With HSE06, we obtain for Cd5Hg3S8 (P3m1) (-3% biaxial strain in the (0001) plane) a V/N of 24.8 Å^3/atom.